amorphous Ga-Zn oxide (Ga:Zn = 5:1), Ga atom (bonded to 4 O; 3.52 Å from the defect) at an O vacancy (charge +2; the missing O was bonded to 3 Ga and 1 Zn; nearest metals Zn at 2.3 Å, Ga at 2.4 Å, Ga at 2.5 Å, Ga at 2.6 Å and Ga at 3.2 Å) / r2SCAN meta-GGA (remark: not checked against measurements; a learned potential made the glass; includes a lasting rearrangement of the glass; without the cell's charged background, about 0.2 eV higher per unit of positive charge; with the core hole its sign may differ) / Ga 1s binding energy shift without final-state effects, relative to the Ga average in the defect-free film: -0.40 eV / Ga 1s binding energy shift in the initial-state approximation, relative to the same atom without the defect: 0.21 eV